DFT results

r²SCAN run on Sc₂Fe₃Al (101̄2) surface (P6₃/mmc, No. 194) finished: workfunction = 3.37 eV
r2SCAN+rVV10 run on beta-LiGaO₂ finished: shear modulus G = 50 GPa, elastic modulus = 128 GPa
Boltzmann equation in the hybrid HSE06, with Ti's mass set to 178.5 run on In₂TiO₅ (Pnma, No. 62), temperature: 300, mass of: Ti, mass: 178.5 finished: wave-like tunneling fraction of κL at 300 K from the HSE06 Boltzmann transport equation with one element's atomic mass altered = 15.30 %, 4ph share of the total scattering rate of heat-carrying phonons at 300 K (HSE06 phonon BTE, mass substitution on one element) = 7.7 %, Λ50% of κL accumulation (300 K, BTE, HSE06, one element's mass changed) = 42.0 nm, κ_lat(300 K) along the a axis from the BTE with HSE06 force constants and mass substitution on one element = 4.16 W/m-K, κph,b (300 K, HSE06 BTE, modified mass for one atomic species) = 5.42 W/m-K, κph parallel to c at 300 K from the Peierls–Boltzmann equation at the HSE06 level, with one element assigned a different mass = 3.73 W/m-K
GGA-PBEsol run on Ni₃InGa₂ (P6/mmm, No. 191) finished: ρ = 8.14 g cm⁻³, energy above the lowest-energy combination of other phases = 14 meV/atom, Fermi-level density of states = 0.48 per eV per atom
r2SCAN+rVV10 run on Al₂TeSe₄ (100) surface (I4/m, No. 87) finished: ionization potential = 6.09 eV
r2SCAN with independent particles and HSE06's gap run on Tl₂Ti₄O₉ (C2/m, No. 12), gap: HSE06, wavelength: 589, thickness: 500 finished: polarization anisotropy of the absorption onset = 0.17 eV, α(589 nm) = 0.00 per μm, photovoltaic efficiency limit for an absorber thickness of 500 nm = 0.0 %, independent-particle electronic dielectric constant = 5.06, Abbe number = 20.2
an optimally tuned hybrid (PBE-based) run on Cu₂Al₂TeSe₃ (C2, No. 5) finished: tuned SR EXX fraction = 26.7 %, WF spread Ω for the orbital used to tune the hybrid = 4.41 Å²
HSE run on α-MnMoO₄ finished: calculated smallest direct gap = 3.81 eV, ρ = 4.12 g cm⁻³, energy above the lowest-energy combination of other phases = -101 meV/atom; vs measured: density 4.05 g/cm³ (monoclinic, 298 K)